Simulation summary

r²SCAN+rVV10 + transition-state theory with a kT/h prefactor run on a Si dangling bond (backed by three C) near the interface of SiO2 on the polar faces of 4H-SiC, 0.8 Å into the 4H-SiC from interface 1, the Si face, (0001), of 4H-SiC against SiO2, total charge 0, reaction: among the atoms of Si-H + H2S, a step that breaks Si-H and S-H and forms Si-H, Si-S and O-H (remark: one path at one site in one model; a more direct path may be much lower; not checked against measurements) finished: log10 of the zero-point-corrected forward rate per second (at 125 °C) = -3.9, log10 of the zero-point-corrected forward rate per second (at 400 °C) = 3.2, log10 of the zero-point-corrected reverse rate per second (at 125 °C) = 8.7, log10 of the zero-point-corrected reverse rate per second (at 400 °C) = 10.7